According to rev-vdW-DF2, an adlayer of NiCp on Al-terminated Ni2Al3(10-11) (1.93 nm² of surface per periodic cell) (remark: not checked against measurements) has a mean formation energy per adsorbate (0.5 per nm², against Ni(s), CH4(g) and H2(g)) of 3.53 eV, a mean formation energy per adsorbate (1.0 per nm², against Ni(s), CH4(g) and H2(g)) of 3.53 eV, a mean formation energy per adsorbate (1.6 per nm², against Ni(s), CH4(g) and H2(g)) of 3.53 eV, a mean formation energy per adsorbate (2.1 per nm², against Ni(s), CH4(g) and H2(g)) of 3.53 eV, a mean formation energy per adsorbate (2.6 per nm², against Ni(s), CH4(g) and H2(g)) of 3.69 eV and a mean formation energy per adsorbate (3.1 per nm², against Ni(s), CH4(g) and H2(g)) of 3.88 eV. According to r2SCAN+rVV10, the reaction Ge-Se + H2O → Ge-OH + H-Se of one molecule with one Ge-Se bond in non-crystalline GeSe2 (before the molecule approaches to attack Ge with 4 Se neighbours, at one 2.34 Å bond chosen for a low-lying transition state, the departing Se joined to 2 Ge at 103° to the bond) (remark: a learned potential made the glass) has a Bader charge of the attacked Ge of 1.00 e and a Bader charge of the leaving Se of -0.48 e. At the one-shot HSE06 on r2SCAN+rVV10 orbitals and geometries level, a free-standing HfO2 slab (parent phase: tetragonal P42/nmc, orientation: (112), cation layers: 8) (reference cell for hkl: 3.6 × 3.6 × 5.2 Å, O → NH substitutions per face: 1 per 36 Å²) (remark: not checked against measurements; the bare film is only metastable; it may have no barrier to the lower form; only metastable) shows an energy change from the bare film (per O replaced by NH, taking up NH3 and giving off H2O, negative if favorable) of 0.607 eV. At the PBEsol level, W diffusion along the Σ3 (110) twist grain boundary in bcc Mo (remark: the same calculation in r2SCAN missed its lab check) shows a migration barrier of the pair of substitutional W and a vacancy on Mo sites (along [1-12]) of 1.23 eV and a migration barrier of the pair of substitutional W and a vacancy on Mo sites (along [1-1-1]) of 1.09 eV. According to RPBE//rev-vdW-DF2, HCOO adsorbed on Rh(211) with a precoverage of 9.4 CO nm⁻² (1.07 nm² of surface per periodic cell) (remark: the same calculation in rev-vdW-DF2 missed its lab check on clean surfaces) has a formation energy (against H2O(g), CH4(g) and H2(g)) of 3.29 eV and a change in adsorption energy from the clean surface (positive if weaker) of 1.86 eV. At the optB88-vdW on rev-vdW-DF2 geometries level, an ordered monolayer of the carboxylic acid C9H18O2 (R-COOH → RCOO* + H*, R = octyl, H* on a surface anion) on clean GaN(10-10) surface (4.06 molecules per square nanometre, with 2 in the computational cell) (remark: not checked against measurements) shows a reaction energy per molecule (from the uncoated surface and the gas, negative if favourable) of -4.04 eV. According to r2SCAN+rVV10, layered hexagonal (held flat) ZnO with Cd on 8.33% of the cation sites (clamped to the wurtzite phase's (0001) plane at -2% biaxial strain, one quasi-random Zn44Cd4O48 cell) (remark: not checked against measurements) has a lattice constant a of 3.191 Å and a lattice constant c of 5.371 Å. According to B3LYP-D4/C-PCM with no outer waters, [Mn(H2PO4)(H2O)5]2+ in water (octahedral, quintet, ligand bound by 1 phosphoryl O, protonated at phosphoryl O ×2; ligand, in any protonation state: phosphate) has a O-H bond length of the most positive H of 0.975 Å, a zero-point energy of 429.3 kJ/mol and a coordination number of Mn of 6. At the r2SCAN level, Pmc21 MgZnO2 doped with 1.3×10^21 cm^-3 Zr on Mg sites (6.25% substitution) (ordered alloy phase, periodic dopants in the neutral charge state, undoped r2SCAN lattice vectors, spin-orbit effects omitted) (remark: not checked against measurements) shows a Fermi level above the conduction band edge (undoped host with as many electrons in rigid bands) of 1.563 eV and a density of states at the Fermi level (undoped host with as many electrons in rigid bands) of 3.4e+21 per eV per cm³. According to optB88-vdW//rev-vdW-DF2, the reaction AlH(CH3)Cl* → AlHCl* + CH3* on Al-terminated NiAl(100) (remark: this method puts whole depositions too far uphill) has a reaction energy (each species adsorbed separately) of -0.16 eV. According to r2SCAN, non-polar orthorhombic (Pbcn) Hf0.5Zr0.5O2 with Al on 3.12% of the cation sites and H on 1.56% of the anion sites (stress-free, one quasi-random Zr16Hf15AlO63H cell) (remark: not checked against measurements) has an energy relative to the polar Pca21 phase of 44.0 meV per formula unit. According to r2SCAN on HSE06 geometries, Os_Ti in antiferrodistortive SrTiO3 (charge -1, spin 1/2, about C4h symmetry, nucleus: Ti with 6 O at 1.85 to 2.02 Å, 3.87 Å from the atom with the most spin, mean of 2 alike) (remark: some of the distortion may be the host's own) has a net spin on the atom (in its Voronoi cell) of -0.021 electrons. At the RPBE//rev-vdW-DF2 level, the reaction Si3H8* → SiH3SiH2* + SiH3* on Si-terminated PtSi(011) (axes b < a < c) precovered with 6.3 Cl per nm² (1.58 nm² cell) (remark: the clean surface was searched harder than the layer) shows an energy of the transition state less that on the clean surface, both relative to the gas of 2.00 eV. According to binary-encounter-Bethe (BEB) theory on G0W0 levels//ωB97X-D3(BJ), gaseous Te(iPr) (name: isopropyltellurium) (remark: this method missed its lab check; a structure keeps a stray imaginary mode) has a peak total electron-impact ionization cross section of 14.8 Å². At the transition-state theory on r2SCAN+rVV10 level, the reaction NH2* + H2O2 → OOH* + NH3 (surface group's replacement) on AlN (10-10) facet with one Al–NH2 bond per top Al and one N–H bond per top N (calculated in a cell of 0.93 square nanometers) (remark: not checked against measurements; other bonds change too) shows a log10 of the rate of crossing the barrier in s⁻¹ (from the gas at 1 Torr, per free site, 100 °C) of 0.6, a log10 of the rate of crossing the barrier in s⁻¹ (from the gas at 1 Torr, per free site, 200 °C) of 0.6, a log10 of the rate of crossing the barrier in s⁻¹ (from the gas at 1 Torr, per free site, 300 °C) of 0.6, a log10 of the rate of crossing the barrier in s⁻¹ (from the gas at 1 Torr, per free site, 400 °C) of 0.6, a log10 of the rate constant of crossing the barrier in s⁻¹ (from the adsorbed state, 100 °C) of 1.1 and a log10 of the rate constant of crossing the barrier in s⁻¹ (from the adsorbed state, 200 °C) of 3.4. According to HSE06, N_O in HfZrO4 (hafnium zirconium oxide) (Pc) (O position, neighbour shell 1 Hf + 2 Zr averaging 2.11 Å, spin moment 0 μB at q = +3, 1 μB at q = +2, metastable at q = +2) (remark: it has rearranged away from the named sites; a lower electronic state was found; the carrier changes its orbital on the way; one vibration describes it poorly; such barriers missed their lab check, and real ones can be far lower) has a Marcus capture barrier (electron capture at charge +3) of 0.07 eV. According to LDA on PBEsol geometries, chemical (antisite) disorder in VSi2 (vanadium silicide) (P6_222) (Bragg–Williams order parameter 0.50, with 1 for perfect order and 0 for complete disorder, initialized ferromagnetically) (remark: the lattice partly rebuilt itself on relaxing; a cell changed shape, which a film might not allow) has a mean size of an atom's magnetic moment of 0.00 μB and a largest size of an atom's magnetic moment of 0.00 μB. At the transition-state theory on rev-vdW-DF2//r2SCAN+rVV10 level, the etch step XeF2(g) → F (on 1 C) + XeF (on 1 C) (XeF2 breaking its Xe-F bond) on bare diamond(100) with symmetric dimers (2×1) (computational cell spanning 1.01 nm² in the surface plane) (remark: not checked against measurements; its electronic state is in doubt; r2SCAN+rVV10's magnetism here may be an artefact) shows a log10 of the rate of crossing the barrier in s⁻¹ (from the gas at 1 Torr, per free site, 600 °C) of 4.3. At the rev-vdW-DF2 level, solid Pt(C9H12F6NO2)2 (C9H12F6NO2 has SMILES COCCN=C(C)CC([O-])(C(F)(F)F)C(F)(F)F) (molecular crystal, space group P-1, 1 formula unit per primitive cell, hypothetical packing copied from the Pd analogue) shows a density of 2.141 g/cm³ and a lowest optical phonon wavenumber at Γ of 25 cm-1. At the r2SCAN level, a Zn atom (bonded to 4 O; 3.55 Å from the defect) at an O vacancy (charge 0; the missing O was bonded to 3 Ga; nearest metals Ga at 1.5 Å, Ga at 1.6 Å, Ga at 2.2 Å, Ga at 3.1 Å and Zn at 3.5 Å) in gallium zinc oxide (amorphous, 5 Ga per 1 Zn) (remark: not checked against measurements; a learned potential made the glass; with the core hole its sign may differ) shows an initial-state Zn 1s binding-energy shift (relative to its element's mean in the defect-free film) of 0.28 eV and an initial-state Zn 1s binding-energy shift (relative to the same atom without the defect) of -0.12 eV. According to HSE06, O_i-Ge_La in hexagonal La2O3 (P-3m1) (charge +2, spin 1/2, about C1 symmetry, nucleus: Ge with 4 O at 1.76 to 1.81 Å, part of the defect, 2.79 Å from the atom with the most spin) has a quadrupole coupling eQVzz/h of ⁷³Ge of -38.4 MHz, a field-gradient asymmetry η of 0.05, a net spin on the atom (in its Voronoi cell) of -0.001 electrons, a net s spin on the atom (in its PAW sphere) of -0.001 electrons and a net p spin on the atom (in its PAW sphere) of -0.001 electrons. At the PBEsol level, Sb3 cluster adsorbed on clean ZrN(100) (most stable configuration found, no reaction with the surface) (remark: the same calculation in r2SCAN+rVV10 missed its lab check; the program warned about an electronic state) shows an energy to detach one atom as an isolated adatom of 0.12 eV. According to HSE06 ΔSCF on r2SCAN+rVV10 geometries, a C atom (in C9H17HfN2; bonded to H, 2 C and Hf; one of 5 alike) of reacted HfCp(NMe2)3 (split into C9H17FHfN2 (with F from the slab, with no bond to the surface) and C2H6N (on Si)) on F–Si(100)(2×1) with one Si–F bond per dimer atom (surface coverage 0.85 nm⁻²) (remark: not checked against measurements; other products may be lower) has a core-level C 1s binding-energy shift (relative to C bonded to H, 2 C and Hf in gaseous HfCp(NMe2)3) of 0.49 eV. At the r2SCAN on HSE06 geometries level, V_O-La_Zr in monoclinic ZrO2 (charge -2, spin 1/2, on the O site with 3 Zr at a mean 2.09 Å, about C1 symmetry, nucleus: O with 4 Zr at 2.15 to 2.25 Å, 2.2 Å from the atom with the most spin) shows a quadrupole coupling eQVzz/h of ¹⁷O of 0.22 MHz and a net spin on the atom (in its Voronoi cell) of 0.052 electrons. According to HSE06 (relaxed in HSE06), oxygen vacancy in amorphous Al–Sn–Zn–O (Al:Sn:Zn = 1:2:4) (remark: a learned potential made the glass; not checked against measurements; the RPA puts such levels lower in energy) has a standard deviation over sites of the transition level (+2/0) of 0.32 eV, a standard deviation over sites of the transition level (+2/0, after any downhill hop at each charge) of 0.26 eV and a standard deviation over sites of the transition level (+2/0, with both charges kept at one site) of 0.33 eV. At the HSE06-D3(BJ)//r2SCAN+rVV10 level, the etch step (*Ge)2(*GeH)GeCl + HCl(g) → (*Ge)2GeCl2 + *GeH2 (HCl breaking the Ge-Ge dimer bond) on Ge(100)-2×1 with the dangling bond of every dimer atom saturated by one H (computational cell spanning 1.28 nm² in the surface plane) (remark: not checked against measurements) shows an adsorption energy before reaction (negative if bound) of -0.29 eV, a reaction energy (from the separated reactants to the product) of -0.09 eV and a reaction energy (from the separated reactants to the product, at the best site found) of -0.48 eV. At the rev-vdW-DF2 level, Ir(acac)(CO)2 on the Ir(211) surface with a preadsorbed Si coverage of 2.2 nm⁻² (1.82 nm² cell, acac: acetylacetonate) shows a longest Ir-O bond length within the adsorbate of 2.35 Å, a longest C-O bond length within the adsorbate of 1.34 Å and a longest Ir-C bond length within the adsorbate of 1.98 Å. At the harmonic transition-state theory on RPBE//rev-vdW-DF2 level, the reaction Sc(N(CH3)2)3* → Sc(CH3NCH2)(N(CH3)2)2* + H* on Al/Sc-terminated Al3Sc(111) precovered with 10.3 Sc per nm² (2.03 nm² of surface per periodic cell) (remark: the program warned about an electronic state; may be too fast, as any rise to the separated fragments isn't counted) shows a log10 of the forward rate constant in s⁻¹ (200 °C) of 6.4, a log10 of the forward rate constant in s⁻¹ (300 °C) of 7.5, a log10 of the forward rate constant in s⁻¹ (400 °C) of 8.2 and a log10 of the reaction probability per collision from the gas (300 °C) of 0.0. According to r2SCAN ΔSCF, a Ga atom (neighbours O at 1.82, 1.83, 1.85 and 1.87 Å; nearest metal Zn at 3.05 Å) in amorphous In-Ga-Zn oxide (In:Ga:Zn = 1:3:6) (defect-free, quenched sample 6) (remark: not checked against measurements; a learned potential made the glass) has a core-level Ga 2p binding-energy shift (relative to its element's mean in the defect-free film) of -0.28 eV. According to r2SCAN+rVV10, the reaction CoCp(CO)2 → Co(C5H5)(CO)* + CO* (dissociative adsorption) on uncovered Cu(111) surface (cell cross-section 0.88 nm² parallel to the surface) (remark: a structure isn't fully relaxed) has a Bader charge of the reacting Cu atom at the transition state of 0.15 e, a Bader charge of the reacting Co atom at the transition state of 0.56 e and a Bader charge of the reacting C atom at the transition state of 0.78 e. At the rev-vdW-DF2 level, Ru(acac)2(CO)2 adsorbed on Ru(10-15) precovered with 5.9 CO per nm² (1.69 nm² cell, acac: acetylacetonate) shows a shortest bond from adsorbate Ru to surface Ru of 2.96 Å, a shortest bond from adsorbate O to surface Ru of 1.99 Å, a shortest bond from adsorbate C to surface Ru of 1.89 Å, a longest C-C bond length within the adsorbate of 1.50 Å, a longest Ru-O bond length within the adsorbate of 2.10 Å and a longest C-O bond length within the adsorbate of 1.36 Å. According to ωB97X-D3(BJ), the gas-phase oxidative addition Rh(C2H4)(acac) + H2S → RhH(C2H4)(acac)(SH) (acac: acetylacetonate) has an activation entropy at 298 K and 1 bar (from separated reactants, singlet path) of -159.7 J/(mol K) and a zero-point contribution to the activation enthalpy (from separated reactants, singlet path) of 6.2 kJ/mol.